Calculated properties

At the EAM (force field) level, CoNi2Al2 (010) in Imm2 (3.5 Å film) shows a γ_surf of 2.48 J/m^2.

According to GGA-PBEsol, ordered In0.8Al0.2P (11-20) in R3m (8.2 Å film) has a γ_surf of 0.69 J/m^2.

At the GGA-PBEsol level, wurtzite magnesia (11-20) (5.0 Å film) shows a γ_surf of 1.48 J/m^2. Measurements on MgO (Fm-3m) find a mean surface energy of 1 J/m² (298 K).

At the r²SCAN level, Zr2N (001) in P4_2/mnm (8.2 Å film) shows a γ_surf of 2.35 J/m^2.

At the SevenNet-l3i5 (machine-learned potential) level, Ta2NbSi6 (001) in C222 (6.6 Å film) shows a γ_surf of 1.73 J/m^2.

According to GGA-PBEsol, cubic magnesium stannide (111) (11.7 Å film) has a γ_surf of 0.51 J/m^2.

At the GGA-PBEsol level, TiGeSi (100) in Fdd2 (6.1 Å film) shows a γ_surf of 2.07 J/m^2.

According to PET-OMat-S (machine-learned potential), emplectite CuBiS2 (100) (6.2 Å film) has a γ_surf of 0.13 J/m^2.